Zr-doped β-Ga2O3 (C2/m, 4.17% of Ga sites substituted, 1.6×10²¹ cm⁻³), charge-neutral periodic doping, site bonded to 6 oxygen atoms, cell fixed to the undoped r2SCAN lattice, dopant site symmetry m, no spin-orbit interaction
functional: LAK on r²SCAN geometries
remark: not checked against measurements
average energy above the valence band maximum of the Zr d level in the conduction band: 5.37 eV
bottom of the Zr d level in the conduction band, measured from the valence band maximum: 4.95 eV
highest energy of the Zr d manifold in the CB relative to the VB edge: 5.69 eV
fractional occupancy f of the Zr d resonance in the conduction band: 0.0 %
dopant (Zr) contribution to the Zr d level within the conduction band (CB): 69 %